Computed values

compound	space group	expt.	functional	energy of formation [eV per atom]
HgGe₇V₁₆O₄₈	P1̄, #2	-	r2SCAN+U	-2.17
Fe₁₁TiP₈O₃₂	P1̄, #2	-	r2SCAN+U	-2.20
Ni₇Mn₄Si₆	Im3̄m, #229	-	r2SCAN	-0.46
AlGa₇InCu₃As₆S₆	Pmm2, #25	-	r2SCAN	-0.59
Al₇Ga₈ZnCu₁₅PbTe₃₂	P4̄, #81	-	HSEsol	-0.42
Zn₈CuCa₇O₁₆	Pmn2₁, #31	-	r2SCANh	-2.23
Cu₈Mo₃O₂₀S	Pm, #6	-	HSE06	-1.25
magnesium monoxide	-	formation enthalpy -601.6 kJ/mol	r2SCAN	-3.00
V₂CH₂	C2/m, #12	-	r2SCAN	-0.29
AgCd2As6	I212121	-	r2SCAN	-0.02
MoWSe₂S₂	P6̄m2, #187	-	r2SCAN+rVV10	-0.79
InAl2N3	Cmc21	-	r2SCAN	-1.12